| Compound | Symmetry | Case | Functional | Distance from the Y atom to its nearest neighbour, Te (charge +1) [Å] | Displacement of the Y atom from the lattice site (charge +1) [Å] | Distance from the Y atom to its nearest neighbour, Te (charge -1) [Å] | Displacement of the Y atom from the lattice site (charge -1) [Å] |
|---|---|---|---|---|---|---|---|
| Mg3CdTe4 | P-43m | Y on Mg's site, an ordered alloy | hybrid DFT (HSE06) | 2.94 | 0.02 | 2.96 | 0.35 |